First-principles data

monoclinic Pt2Y6N (P21/c, #14) was studied in r²SCAN, where its bandgap calculated with spin–orbit coupling (SOC) equals 0.00 eV.

Within HSE, cubic AgTlCs2Br6 (Fm-3m, #225) is found to have a bandgap calculated with spin–orbit coupling (SOC) of 0.00 eV. Measurements on AgTlCs2Br6 (Fm-3m) find a band gap of 0.95 eV (double perovskite, direct, parity-forbidden transition).

HfTa2B4 (Immm) was studied in r²SCAN, where its bandgap calculated with spin–orbit coupling (SOC) equals 0.00 eV.

monoclinic V2Ta4C3S3 (C2/c, #15) was studied in r²SCAN, where its bandgap calculated with spin–orbit coupling (SOC) equals 0.00 eV.